Simulation summary

compound & case & method & remark & result \\
\hline
amorphous oxide of Ga and Zn in the atomic ratio 2:1 & Ga atom (bonded to 4 O at 1.83 to 1.91 Å), defect-free, quenched sample 8 & LAK on r2SCAN geometries & such values missed their lab check; a learned potential made the glass & quadrupole coupling C_Q of ⁷¹Ga 21.5 MHz \\
reaction Ir(cyclo[CCH₂CH₂CHCHCH₂CH₂CH])(EtCp)* → Ir(EtCp)* + cyclo[CCH₂CH₂CHCHCH₂CH₂CH]* on Ir(100) & - & RPBE//rev-vdW-DF2 & an adsorbate's ring lies on the surface, and has nearly left its metal; the saddle has no imaginary mode on a rigid slab; the barrier may be too low, as DFT didn't follow the whole path & activation barrier from the adsorbed reactant 0.92 eV \\
C-type Sc₂O₃ & F on the O site complexed with an O monovacancy, charge +1 & DFT (r2SCAN) & such values missed their lab check, which had only other elements & initial-state Sc 2p binding-energy shift from the perfect crystal (one atom 1.3 Å from the defect's centre) 0.36 eV; initial-state Sc 2p binding-energy shift from the perfect crystal (one atom 2.9 Å from the defect's centre, the 4th highest in value of 4 sorts there) -0.13 eV; initial-state Sc 2p binding-energy shift from the perfect crystal (one atom 2.9 Å from the defect's centre, the 3rd highest in value of 4 sorts there) -0.06 eV; initial-state Sc 2p binding-energy shift from the perfect crystal (one atom 2.9 Å from the defect's centre, the 2nd highest in value of 4 sorts there) 0.37 eV; initial-state Sc 2p binding-energy shift from the perfect crystal (one atom 2.9 Å from the defect's centre, the highest in value of 4 sorts there) 0.43 eV; initial-state Sc 2p binding-energy shift from the perfect crystal (one atom 3.6 Å from the defect's centre) 0.36 eV \\
the gas-phase dissociation S(NMe2)2⁻ (in loosely held pieces) → S(NMe2) + NMe2⁻ & - & ωB97M-V//ωB97X-D3(BJ) & not checked against measurements; the ion is at best metastable & dissociation energy at 0 K 1.15 eV \\